First-principles data

We ran r²SCAN on an orthorhombic BCo2Fe(101) slab (space group Pnma) and found that its surface energy is 2.7 J m-2.